Al₂Ga₂InSc₃O₁₂ (R3, rhombohedral) | GGA-PBE | calculated E_gap: 3.67 eV
HfC (Immm) | GGA-PBEsol | unit-cell parameter a: 3.257 Å | b lattice parameter: 3.256 Å | unit-cell parameter c: 4.605 Å | crystal density: 12.96 g/cm3 | ⟨d_NN⟩: 2.302 Å | average distance d_avg from C to the 6 nearest atoms: 2.303 Å; vs measured: HfC (cubic, Fm-3m): density = 12.7 g/cm³
ordered W₀.₅Mo₀.₅TeO₆ (P4/mmm, tetragonal) | MACE-MPA-0 (machine-learned potential) | bulk modulus B_0: 173 GPa
rock-salt YSe (Fm-3m), Te substituting for Se, 1 in 16 | r2SCAN meta-GGA | unit-cell parameter a: 5.788 Å | mean dopant–neighbour distance over the 6 closest atoms: 3.029 Å | relative change in mean atomic volume: 1.498 %
ordered Mg₂Si₀.₅Ge₀.₅ (R3̄m, rhombohedral), under +1.6% of biaxial strain in the (0001) plane ({111} on the underlying cubic axes) | GGA-PBE | unit-cell parameter a: 4.590 Å | unit-cell parameter c: 21.96 Å
GaMnNi₂(100) surface (I4/mmm, tetragonal), 7.5 Å film | GGA-PBE | calculated E_gap: 0.00 eV; vs measured: bulk GaMnNi2 (phase not stated): band gap = 0 eV (metallic, no gap)
ZnSb₂ (Pa3̄, cubic) | optB88-vdW (remark: doubtful: it includes the strain energy of another functional's geometry) | enthalpy of formation: 0.23 eV per atom
MgO (Fm3̄m, cubic) | GGA-PBE | static dielectric constant κ: 10.7; vs measured: static permittivity = 9.6 (298 K)
ZnMg₅O₆ (C2/m, monoclinic), neutral O vacancy (next to 6 Mg), 24-atom cell, from the pure elements | GGA-PBE | formation energy E_f: 6.66 eV
TiSiC₂ (R3m, rhombohedral) | GGA-PBEsol | average volume per atom: 11.6 Å^3/atom
Mg₃Li₂As₂S (P4/mmm, tetragonal) | revPBE+D3(BJ) | density of states N(E) averaged over approximately E_F ± 0.4 eV: 0.177 states/eV per atom
ordered CdTe₀.₅S₀.₅ (P4̄m2, tetragonal) | PBEsol+D3(BJ) | bulk modulus B_0: 54 GPa
delafossite AgAlO2 (R-3m), (11-20) surface, 7.3 Å film | GGA-PBEsol | E_vac − E_VBM: 5.39 eV
TiMgN₂(001) surface (Pnma, orthorhombic), 3.6 Å film | GGA-PBE | ⟨d_NN⟩: 1.901 Å | vertical distance between the film's topmost and bottommost nuclei: 1.817 Å | shortest interatomic contact: 1.809 Å
ZrVMnOs (F-43m) | GGA-PBE (remark: doubtful) | density of states N(E) averaged over approximately E_F ± 0.2 eV: 0.304 states/eV per atom
BiLiSeTe(100) surface (Pmn2₁, orthorhombic), 4.4 Å film | GGA-PBEsol | E_vac − E_CBM: 3.66 eV